Computed values

ordered Sn₀.₅GeSi₁.₅N₄ (C2), +2% biaxial strain parallel to (001) | SevenNet-l3i5 (machine-learned potential) | strain-induced change in total energy 10.89 meV atom⁻¹ | mean in-plane stress (negative in compression) 7.536 GPa
Nb2S5 (Pmmn), at 4 GPa | SCAN (remark: doubtful: it includes the strain energy of another functional's geometry) | enthalpy with the I4/mmm phase taken as zero -371.8 meV atom⁻¹
HfO₆Pb₂Sn (R3m), -1.5% [11-20] uniaxial strain | GGA-PBE | computed E_g (direct) 2.974 eV
TiNbN2 (P4/mmm), -0.5% uniaxial strain along [110] | rev-vdW-DF2 | DOS within ~0.2 eV of E_F 0.458 states/eV per atom | average electron speed at the Fermi level 7.934 10⁵ m/s | strain-induced change in total energy 0.540 meV atom⁻¹ | tension-positive uniaxial stress -3.210 GPa